| crystal | space group | theory | mean imaginary part of the interband dielectric function from 800 to 2500 nm |
|---|---|---|---|
| La<sub>3</sub>Nb<sub>2</sub>N<sub>6</sub> | I4/mmm | r2SCAN meta-GGA | 2.0 |
| barium calcium palladium silicide (BaCaPdSi3) | Fmmm | r2SCAN meta-GGA | 17 |
| YSc<sub>2</sub>AuC | P4/mmm | r2SCAN meta-GGA | 17 |
| Ca<sub>2</sub>Ir<sub>2</sub>Ge<sub>2</sub>C | C2/m | r2SCAN meta-GGA | 22 |